DFT results

compound & space group & system & method & lowest q = 0 optical phonon frequency ν$_{opt}$ (minus sign if imaginary) [cm-1] \\
\hline
Ba3Mn2O5 & Immm & on the lattice of Ba3Cu2O5 & CHGNet 0.3.0 (machine-learned potential) & -58.46 \\
PbGe & Pmm2, orthorhombic & - & DFT (PBEsol) & 14.64 \\